Simulation summary

With r2SCAN meta-GGA, we obtain for the Mn_Al substitutional defect at the coincidence interface between RuAl(110) and O-terminated SiO2(0001) (α-quartz) (on the most strongly compressed Al site, 1.26 nm²/solute, 10:6 matched surface cells, rotated 0°, SiO2 strained by 1.1%/-1%) (remark: not checked against measurements; an idealized interface, with no sites tried inside the SiO2; the partner has distorted; the host has moments that may be an artifact; the interface was relaxed in a higher electronic state) a ΔE_seg from a substitutional site in bulk RuAl (negative = attractive) of -0.17 eV. With DFT (PBEsol), we obtain for substitutional Ti on the Al sublattice at the Σ9 (221)/[1-10] STGB in CsCl-type RuAl (1 solute atom per 0.80 nm²) (remark: not checked against measurements) a ΔE_seg for the lowest-energy segregation site, bulk RuAl substitutional reference (negative = attractive) of 0.06 eV.